Formula; Space group; Method; Result
Sr3ZnPdO6; R-3c, no. 167; r2SCAN; "mean atoms-in-molecules (AIM) basin volume for Sr 15.9 Å³; mean atoms-in-molecules (AIM) basin volume for Zn 10.6 Å³; mean atoms-in-molecules (AIM) basin volume for Pd 10.4 Å³; mean atoms-in-molecules (AIM) basin volume for O 13.2 Å³"
CoNi5Zn6; Cmmm; r2SCAN; "mean atoms-in-molecules (AIM) basin volume for Co 11.9 Å³; mean atoms-in-molecules (AIM) basin volume for Ni 12.1 Å³; mean atoms-in-molecules (AIM) basin volume for Zn 11.2 Å³"
Y2UO6; Immm, no. 71; r2SCAN; "mean atoms-in-molecules (AIM) basin volume for Y 11.8 Å³; mean atoms-in-molecules (AIM) basin volume for U 13.7 Å³; mean atoms-in-molecules (AIM) basin volume for O 12.5 Å³"
Ba6BiSe2I3; C2/m; r²SCAN+rVV10; "mean atoms-in-molecules (AIM) basin volume for Ba 30.7 Å³; mean atoms-in-molecules (AIM) basin volume for Bi 58.5 Å³; mean atoms-in-molecules (AIM) basin volume for Se 43.8 Å³; mean atoms-in-molecules (AIM) basin volume for I 53.0 Å³"
Ba2ZnGa3; Fmmm, no. 69; r2SCAN; "mean atoms-in-molecules (AIM) basin volume for Ba 30.2 Å³; mean atoms-in-molecules (AIM) basin volume for Zn 25.5 Å³; mean atoms-in-molecules (AIM) basin volume for Ga 28.8 Å³"
RbTlPbF6; P312, no. 149; r2SCAN; "mean atoms-in-molecules (AIM) basin volume for Rb 28.3 Å³; mean atoms-in-molecules (AIM) basin volume for Tl 15.6 Å³; mean atoms-in-molecules (AIM) basin volume for Pb 23.4 Å³; mean atoms-in-molecules (AIM) basin volume for F 18.6 Å³"
Ca2MgAu3Ga4; P-4m2, no. 115; r2SCAN; "mean atoms-in-molecules (AIM) basin volume for Ca 14.4 Å³; mean atoms-in-molecules (AIM) basin volume for Mg 6.8 Å³; mean atoms-in-molecules (AIM) basin volume for Au 29.1 Å³; mean atoms-in-molecules (AIM) basin volume for Ga 20.2 Å³"
Mn2Ni4Zn3; P-3m1, no. 164; r2SCAN; "mean atoms-in-molecules (AIM) basin volume for Mn 10.9 Å³; mean atoms-in-molecules (AIM) basin volume for Ni 12.7 Å³; mean atoms-in-molecules (AIM) basin volume for Zn 11.9 Å³"
Rb3KAu6S5; P31m, no. 157; r²SCAN+rVV10; "mean atoms-in-molecules (AIM) basin volume for Rb 26.7 Å³; mean atoms-in-molecules (AIM) basin volume for K 23.7 Å³; mean atoms-in-molecules (AIM) basin volume for Au 29.9 Å³; mean atoms-in-molecules (AIM) basin volume for S 28.1 Å³"
BaSrY4Cu2O10; Pmc21, no. 26; r²SCAN+U; "mean atoms-in-molecules (AIM) basin volume for Ba 22.6 Å³; mean atoms-in-molecules (AIM) basin volume for Sr 17.7 Å³; mean atoms-in-molecules (AIM) basin volume for Y 11.9 Å³; mean atoms-in-molecules (AIM) basin volume for Cu 9.8 Å³; mean atoms-in-molecules (AIM) basin volume for O 13.5 Å³"
Ag5VS4Br2; Amm2, no. 38; r2SCAN; "mean atoms-in-molecules (AIM) basin volume for Ag 20.4 Å³; mean atoms-in-molecules (AIM) basin volume for V 10.0 Å³; mean atoms-in-molecules (AIM) basin volume for S 24.9 Å³; mean atoms-in-molecules (AIM) basin volume for Br 30.1 Å³"
PbSe3; P21/m, no. 11; r²SCAN+rVV10; "mean atoms-in-molecules (AIM) basin volume for Pb 26.1 Å³; mean atoms-in-molecules (AIM) basin volume for Se 30.7 Å³"
Ba6Sb2AsN; P21/c, no. 14; r²SCAN+rVV10; "mean atoms-in-molecules (AIM) basin volume for Ba 31.8 Å³; mean atoms-in-molecules (AIM) basin volume for Sb 63.0 Å³; mean atoms-in-molecules (AIM) basin volume for As 43.8 Å³; mean atoms-in-molecules (AIM) basin volume for N 21.8 Å³"
LaNiRu2Ga4; R-3m, no. 166; r2SCAN; "mean atoms-in-molecules (AIM) basin volume for La 23.6 Å³; mean atoms-in-molecules (AIM) basin volume for Ni 11.8 Å³; mean atoms-in-molecules (AIM) basin volume for Ru 19.9 Å³; mean atoms-in-molecules (AIM) basin volume for Ga 15.0 Å³"
filled skutterudite CeOs4P12; -; r2SCAN; "mean atoms-in-molecules (AIM) basin volume for Ce 18.4 Å³; mean atoms-in-molecules (AIM) basin volume for Os 16.3 Å³; mean atoms-in-molecules (AIM) basin volume for P 15.1 Å³"
Ba3Pd7Cu2; R-3m, no. 166; r2SCAN; "mean atoms-in-molecules (AIM) basin volume for Ba 23.3 Å³; mean atoms-in-molecules (AIM) basin volume for Pd 20.1 Å³; mean atoms-in-molecules (AIM) basin volume for Cu 13.7 Å³"
ZrCu3Ga; P21/m, no. 11; r2SCAN; "mean atoms-in-molecules (AIM) basin volume for Zr 14.6 Å³; mean atoms-in-molecules (AIM) basin volume for Cu 14.2 Å³; mean atoms-in-molecules (AIM) basin volume for Ga 14.8 Å³"
Nb4InC3; P63/mmc, no. 194; r2SCAN; "mean atoms-in-molecules (AIM) basin volume for Nb 12.7 Å³; mean atoms-in-molecules (AIM) basin volume for In 22.9 Å³; mean atoms-in-molecules (AIM) basin volume for C 11.5 Å³"
VAu6Zn; P4/mmm, no. 123; r2SCAN; "mean atoms-in-molecules (AIM) basin volume for V 11.0 Å³; mean atoms-in-molecules (AIM) basin volume for Au 18.7 Å³; mean atoms-in-molecules (AIM) basin volume for Zn 11.8 Å³"
Y11Mg9Ni4; Cmmm, no. 65; r2SCAN; "mean atoms-in-molecules (AIM) basin volume for Y 21.2 Å³; mean atoms-in-molecules (AIM) basin volume for Mg 23.0 Å³; mean atoms-in-molecules (AIM) basin volume for Ni 33.9 Å³"
MnInAlS4; Imma, no. 74; r2SCAN; "mean atoms-in-molecules (AIM) basin volume for Mn 11.2 Å³; mean atoms-in-molecules (AIM) basin volume for In 14.6 Å³; mean atoms-in-molecules (AIM) basin volume for Al 5.8 Å³; mean atoms-in-molecules (AIM) basin volume for S 27.7 Å³"
LiCd4Ge5O14(OH); P-1, no. 2; r2SCAN; "mean atoms-in-molecules (AIM) basin volume for Li 3.4 Å³; mean atoms-in-molecules (AIM) basin volume for Cd 14.7 Å³; mean atoms-in-molecules (AIM) basin volume for Ge 8.0 Å³; mean atoms-in-molecules (AIM) basin volume for O 15.2 Å³; mean atoms-in-molecules (AIM) basin volume for H 1.2 Å³"
Sr2CeNpP4; P2/m, no. 10; r²SCAN+rVV10; "mean atoms-in-molecules (AIM) basin volume for Sr 19.3 Å³; mean atoms-in-molecules (AIM) basin volume for Ce 19.9 Å³; mean atoms-in-molecules (AIM) basin volume for Np 20.9 Å³; mean atoms-in-molecules (AIM) basin volume for P 32.4 Å³"
H-type La2Si2O7; -; r2SCAN; "mean atoms-in-molecules (AIM) basin volume for La 18.2 Å³; mean atoms-in-molecules (AIM) basin volume for Si 2.8 Å³; mean atoms-in-molecules (AIM) basin volume for O 14.8 Å³"
YSc2AgC; P4/mmm, no. 123; r2SCAN; "mean atoms-in-molecules (AIM) basin volume for Y 16.5 Å³; mean atoms-in-molecules (AIM) basin volume for Sc 12.7 Å³; mean atoms-in-molecules (AIM) basin volume for Ag 39.5 Å³; mean atoms-in-molecules (AIM) basin volume for C 18.8 Å³"
Na2SnSi2O7; P-1, no. 2; r2SCAN; "mean atoms-in-molecules (AIM) basin volume for Na 8.5 Å³; mean atoms-in-molecules (AIM) basin volume for Sn 9.6 Å³; mean atoms-in-molecules (AIM) basin volume for Si 2.8 Å³; mean atoms-in-molecules (AIM) basin volume for O 15.8 Å³"
Sr2LuSbO6; R-3; r2SCAN; "mean atoms-in-molecules (AIM) basin volume for Sr 16.6 Å³; mean atoms-in-molecules (AIM) basin volume for Lu 11.3 Å³; mean atoms-in-molecules (AIM) basin volume for Sb 8.7 Å³; mean atoms-in-molecules (AIM) basin volume for O 14.1 Å³"
Rh3Ga16; Ccce, no. 68; r2SCAN; "mean atoms-in-molecules (AIM) basin volume for Rh 18.3 Å³; mean atoms-in-molecules (AIM) basin volume for Ga 16.4 Å³"
Mg5ScS6; C2/m, no. 12; r2SCAN; "mean atoms-in-molecules (AIM) basin volume for Mg 5.7 Å³; mean atoms-in-molecules (AIM) basin volume for Sc 11.5 Å³; mean atoms-in-molecules (AIM) basin volume for S 29.1 Å³"
TiNb2Ir5; Pbam, no. 55; r2SCAN; "mean atoms-in-molecules (AIM) basin volume for Ti 8.9 Å³; mean atoms-in-molecules (AIM) basin volume for Nb 11.7 Å³; mean atoms-in-molecules (AIM) basin volume for Ir 17.9 Å³"
PrNi3; R-3m; r2SCAN; "mean atoms-in-molecules (AIM) basin volume for Pr 18.4 Å³; mean atoms-in-molecules (AIM) basin volume for Ni 13.8 Å³"
HgCr2S4; Fd-3m, no. 227; r2SCAN; "mean atoms-in-molecules (AIM) basin volume for Hg 23.9 Å³; mean atoms-in-molecules (AIM) basin volume for Cr 9.9 Å³; mean atoms-in-molecules (AIM) basin volume for S 23.2 Å³"